Calculated properties

Q: What does PET-OMAD-S+D3(BJ) (machine-learned potential) give for Sc2Y2AlN5 (R3m)?
A: The lowest optical-branch frequency at the BZ center (negative for an imaginary mode) is 108.0 cm-1.

Q: What does PET-OMAD-S+D3(BJ) (machine-learned potential) give for CsLiS (P63/mmc)?
A: The lowest optical-branch frequency at the BZ center (negative for an imaginary mode) is 46.59 cm-1.

Task: estimate the EAM (force field) result for Fe3Co5 (Pmm2).
Answer: lowest optical-branch frequency at the BZ center (negative for an imaginary mode) 101.9 cm-1

Task: estimate the PET-OMat-S (machine-learned potential) result for SrAsFeCrO6 (R3).
Answer: lowest optical-branch frequency at the BZ center (negative for an imaginary mode) -38.48 cm-1

Q: What does PBE give for alpha-quartz silicon dioxide ((0001) in-plane biaxial strain of +1%)?
A: The lowest optical-branch frequency at the BZ center (negative for an imaginary mode) is 107.2 cm-1 and the average high-frequency dielectric constant is 2.396.
As measured, unstrained SiO2 (α-quartz, P3121) has an electronic permittivity of 2.4.

Task: estimate the AM05 result for delta-tungsten mononitride (P-6m2).
Answer: lowest optical-branch frequency at the BZ center (negative for an imaginary mode) 482.7 cm-1

Q: What does r2SCAN+D3(BJ)-ATM give for fluorite-type strontium chloride (Fm-3m)?
A: The lowest optical-branch frequency at the BZ center (negative for an imaginary mode) is 143.9 cm-1 and the average high-frequency dielectric constant is 2.788.
As measured, it has an electronic permittivity of 2.72 (fluorite).

Task: estimate the rVV10 result for GeSc2Te4 (R-3m).
Answer: lowest optical-branch frequency at the BZ center (negative for an imaginary mode) 41.33 cm-1

Task: estimate the PBE result for cadmium metaarsenate (P-31m) (in the MnAs2O6 lattice).
Answer: lowest optical-branch frequency at the BZ center (negative for an imaginary mode) 132.7 cm-1

Q: What does PBEsol give for wurtzite aluminum antimonide (P63mc)?
A: The lowest optical-branch frequency at the BZ center (negative for an imaginary mode) is 44.33 cm-1.

Task: estimate the MACE-MPA-0+D3(BJ) (machine-learned potential) result for TiSn3S5Se3 (Pm).
Answer: lowest optical-branch frequency at the BZ center (negative for an imaginary mode) -60.94 cm-1

Task: estimate the PET-OMAD-S (machine-learned potential) result for ordered AlP0.5As0.5 (R3m).
Answer: lowest optical-branch frequency at the BZ center (negative for an imaginary mode) 79.63 cm-1

Q: What does SevenNet-l3i5 (machine-learned potential) give for zinc metastannate (R32)?
A: The lowest optical-branch frequency at the BZ center (negative for an imaginary mode) is 80.25 cm-1.

Q: What does LDA give for PbZnSeTe (R3m) (on the lattice of CdZnSeTe)?
A: The lowest optical-branch frequency at the BZ center (negative for an imaginary mode) is -28.30 cm-1.

Q: What does PBEsol give for titanium monosilicide (Cmmm)?
A: The lowest optical-branch frequency at the BZ center (negative for an imaginary mode) is 145.3 cm-1.

Task: estimate the MACE-MPA-0 (machine-learned potential) result for BaTi3O6 (P4/mmm).
Answer: lowest optical-branch frequency at the BZ center (negative for an imaginary mode) -186.3 cm-1

Task: estimate the GFN1-xTB (tight binding) result for NbWS4 (P-6m2) (+1% biaxial strain in (0001), no Poisson relaxation).
Answer: lowest optical-branch frequency at the BZ center (negative for an imaginary mode) 13.88 cm-1

Task: estimate the PET-MAD-S 1.6 (machine-learned potential) result for TaNb6C7 (R-3m).
Answer: lowest optical-branch frequency at the BZ center (negative for an imaginary mode) 62.23 cm-1

Q: What does r2SCAN give for ordered PbZr0.5Ti0.5O3 (P4/mmm)?
A: The lowest optical-branch frequency at the BZ center (negative for an imaginary mode) is -225.2 cm-1.

Q: What does PBEsol give for ordered Ge0.1Si0.9 (I-4)?
A: The lowest optical-branch frequency at the BZ center (negative for an imaginary mode) is 146.5 cm-1.

Task: estimate the PBE result for W3Ag (P2/m).
Answer: lowest optical-branch frequency at the BZ center (negative for an imaginary mode) 29.09 cm-1

Task: estimate the LDA result for α-gallium (+2% axial strain along [010] at fixed cross-section).
Answer: lowest optical-branch frequency at the BZ center (negative for an imaginary mode) 59.25 cm-1

Q: What does MACE-MPA-0 (machine-learned potential) give for ordered W0.5Mo0.5O3 (Imma)?
A: The lowest optical-branch frequency at the BZ center (negative for an imaginary mode) is -195.8 cm-1.

Task: estimate the PET-OMat-S (machine-learned potential) result for Ga3V3N8 (Pm).
Answer: lowest optical-branch frequency at the BZ center (negative for an imaginary mode) 62.84 cm-1